{"formula": "CH3COOH on the clean Cu(110) surface", "case": "molecularly adsorbed at 0.93 per nm²", "xc": "r²SCAN+rVV10", "shortest interfacial O-Cu bond, adsorbate O to substrate Cu [Å]": 2.01, "largest change in C–O bond distance upon adsorption [Å]": -0.038, "largest change in O–H bond distance upon adsorption [Å]": 0.025, "largest Δr(C–C) upon adsorption [Å]": -0.007}